Computed values

## Ta3Si [Pnma]
r2SCAN results
small-sphere absorption in water over the 400–700 nm range: 11 μm²/μm³
small-sphere absorption in water over the 700–1350 nm range: 4.3 μm²/μm³

## Mn3Sb5O9I3 [P-1]
r2SCAN+U+rVV10 results
E above hull: 0.0 meV atom⁻¹
D<sub>calc</sub>: 5.34 g cm⁻³
formation energy with SOC: -1.460 eV per atom

## BaAs<sub>2</sub>O<sub>6</sub> [P6<sub>3</sub>/mcm]
r2SCAN results
per-atom electron population of the occupied Ba(5p) states: 5.9
occupied Ba 5p band centre relative to the VBM: -9.65 eV
per-atom electron population of the occupied As(4s) states: 0.7
occupied As 4s band centre relative to the VBM: -9.07 eV
per-atom electron population of the occupied As(4p) states: 1.2
occupied As 4p band centre relative to the VBM: -4.86 eV

## KYbFeO3 [Cmcm]
r2SCAN+U results
calculated E<sub>g</sub> (direct): 0.51 eV

## Dy<sub>5</sub>C<sub>2</sub>Br<sub>9</sub> [P2<sub>1</sub>/c]
r2SCAN+rVV10 results
ΔE<sub>f</sub>: -1.84 eV per atom

## dithionitronium hexafluoroarsenate ((NS<sub>2</sub>)(AsF<sub>6</sub>)) [C2/m]
r2SCAN+rVV10 results
per-atom electron population of the occupied As(4s) states: 0.6
occupied As 4s band centre relative to the VBM: -9.85 eV
per-atom electron population of the occupied As(4p) states: 0.9
occupied As 4p band centre relative to the VBM: -6.08 eV
per-atom electron population of the occupied N(2p) states: 2.9
occupied N 2p band centre relative to the VBM: -5.25 eV

## Ni<sub>13</sub>Pd<sub>2</sub> [P-1]
r2SCAN results
per-atom electron population of the occupied Ni(3d) states: 8.8
E<sub>F</sub>-referenced center of mass of the occupied Ni 3d partial DOS: -2.24 eV
per-atom electron population of the occupied Pd(4d) states: 9.3
E<sub>F</sub>-referenced center of mass of the occupied Pd 4d partial DOS: -3.42 eV

## Ag<sub>6</sub>SeS<sub>2</sub> [C2/m]
r2SCAN results
ΔE<sub>f</sub>: -0.04 eV per atom

## Ca<sub>2</sub>Zn<sub>5</sub>Ga<sub>3</sub> [Ibam]
r2SCAN results
spectral width of the hyperbolic regime: 0.00 eV
avg. Im ε<sub>inter</sub> for λ from 800 to 2500 nm: 25

## YZnB<sub>5</sub>O<sub>10</sub> [P2<sub>1</sub>/c]
HSE06 results
calculated E<sub>g</sub> (direct): 7.34 eV
calculated band gap in the presence of spin-orbit coupling: 7.27 eV

## K2TeO2F4 [I4/m]
r2SCAN results
mean Bader effective charge Q<sub>B</sub> of K: 0.90 e
mean Bader effective charge Q<sub>B</sub> of Te: 3.52 e
mean Bader effective charge Q<sub>B</sub> of O: -1.18 e
mean Bader effective charge Q<sub>B</sub> of F: -0.74 e

## BaAgGa<sub>2</sub> [R-3m]
r2SCAN results
absorptive part of the interband relative permittivity at 0.5 eV: 56
absorptive part of the interband relative permittivity at 0.75 eV: 29
absorptive part of the interband relative permittivity at 1 eV: 16
absorptive part of the interband relative permittivity at 1.25 eV: 14
absorptive part of the interband relative permittivity at 1.5 eV: 12
absorptive part of the interband relative permittivity at 2 eV: 8.5

## C8H6N2O2 [P-1]
r2SCAN+rVV10 results
mean Bader effective charge Q<sub>B</sub> of C: 0.44 e
mean Bader effective charge Q<sub>B</sub> of H: 0.26 e
mean Bader effective charge Q<sub>B</sub> of O: -1.20 e
mean Bader effective charge Q<sub>B</sub> of N: -1.31 e

## RhPt<sub>2</sub> [Cmcm]
r2SCAN results
L*: 90
redness (a*): 0.00
CIE 1976 b* coordinate: 2
chroma C*: 2

## CaScAg<sub>4</sub> [Cmmm]
r2SCAN results
mean Ca Bader volume: 12.8 Å3
mean Sc Bader volume: 12.4 Å3
mean Ag Bader volume: 23.7 Å3

## Rh<sub>2</sub>ZnSn [P4/mmm]
r2SCAN results
unscreened plasma energy of the conduction electrons: 4.86 eV
minimum unscreened plasma energy over polarizations: 4.23 eV
first (lowest) plasmon energy: 17.99 eV
absorptance averaged over the solar spectrum in the opaque limit: 45 %
T<sub>vis</sub> of a 10 nm film: 30 %
spectral width of the hyperbolic regime: 0.00 eV

## TiFeZn [I4mm]
r2SCAN results
plasma frequency: 3.86 eV
root mean square (RMS) electron velocity on the Fermi surface: 3.45 ×10⁵ m/s
resistivity–mean free path product (ρλ): 12.9 ×10⁻¹⁶ Ω m²
smallest intraband plasma frequency: 2.22 eV
largest principal plasma frequency: 4.46 eV
best-axis ρλ: 9.67 ×10⁻¹⁶ Ω m²

## ScTi<sub>2</sub>Ir<sub>9</sub> [P4/mmm]
r2SCAN results
Fermi-level DOS including spin-orbit effects: 0.83 per eV per atom
cohesive energy per atom with spin-orbit coupling (SOC): 6.63 eV per atom

## ScZrCoRu [F-43m]
r2SCAN results
net magnetic moment μ: 0.00 μ_B/atom

## MnMoO<sub>3</sub>(SeO<sub>3</sub>)·H<sub>2</sub>O [P-1]
r2SCAN+U results
Weiss temperature θ<sub>W</sub>: -11 K

## trigonal weberite Na<sub>2</sub>MnGaF<sub>7</sub>
r2SCAN+U results
CBM effective mass: 0.56 m0

## Sc<sub>4</sub>MgPdGa<sub>2</sub> [R-3m]
r2SCAN results
G-modulus: 43.8 GPa
Young's modulus E: 112 GPa
Poisson's ratio: 0.28
D<sub>calc</sub>: 4.84 g cm⁻³
bulk modulus (K): 83.0 GPa
universal anisotropy index A^U: 0.52

## LaY<sub>5</sub>Au<sub>6</sub> [Cmmm]
r2SCAN results
per-atom electron population of the occupied Au(5d) states: 9.6
E<sub>F</sub>-referenced center of mass of the occupied Au 5d partial DOS: -5.01 eV

## Y<sub>3</sub>Pd<sub>2</sub>PtSn<sub>3</sub> [P-62m]
r2SCAN results
mean Bader effective charge Q<sub>B</sub> of Y: 1.70 e
mean Bader effective charge Q<sub>B</sub> of Pd: -1.50 e
mean Bader effective charge Q<sub>B</sub> of Pt: -1.58 e
mean Bader effective charge Q<sub>B</sub> of Sn: -0.18 e